DFT results

1. SiO2 layer on Si(001) (model no. 2), Si dangling bond (backed by three Si, a centre of the Pb family) near the interface, 1.2 Å into the Si from interface 2, total charge 0, reaction: Si• + H2 → Si-H + H: r2SCAN meta-GGA (remark: one path at one site in one model; the released atom ends up bonded, not free; the same calculation in HSE06 missed its lab check) energy of the initial state with respect to the neutral dangling bond plus free H2 0.29 eV, apparent activation energy relative to the separated neutral dangling bond and gas-phase H2 0.73 eV, final-state energy relative to the isolated neutral dangling bond and gas-phase H2 0.18 eV, ΔE_rxn (separated reactants → separated products) 1.26 eV
2. threefold-coordinated C atom (Si_3≡C•) near the interface of SiO2 on polar 4H-SiC faces, 0.8 Å into the 4H-SiC from interface 2, the C face, (000-1), of 4H-SiC against SiO2, total charge 0, reaction: C• + H2 → C-H + H: r2SCAN+rVV10 (remark: one path at one site in one model; the same calculation in HSE06 missed its lab check) energy of the initial state with respect to the neutral dangling bond plus free H2 -0.10 eV, apparent activation energy relative to the separated neutral dangling bond and gas-phase H2 0.54 eV, final-state energy relative to the isolated neutral dangling bond and gas-phase H2 0.10 eV, ΔE_rxn (separated reactants → separated products) 0.25 eV